Crystal & Symmetry & Theory & Result \\
\hline
ScGeS3 & R-3 & r²SCAN+rVV10 & D_calc 3.27 g cm⁻³; energy relative to the most stable decomposition products 48 meV atom⁻¹; atomisation energy per atom 4.74 eV per atom \\
Li2OsSi & F-43m & r2SCAN & D_calc 7.98 g cm⁻³; atomisation energy per atom 4.19 eV per atom; D(EF) 0.29 per eV per atom \\
NNb2P & P63/mmc, No. 194 & r²SCAN+rVV10 & D_calc 7.16 g cm⁻³; energy relative to the most stable decomposition products 229 meV atom⁻¹; atomisation energy per atom 6.49 eV per atom; D(EF) 0.50 per eV per atom \\
Y2Cu2In & Cmmm & r2SCAN & D_calc 6.53 g cm⁻³; atomisation energy per atom 4.12 eV per atom; D(EF) 0.67 per eV per atom \\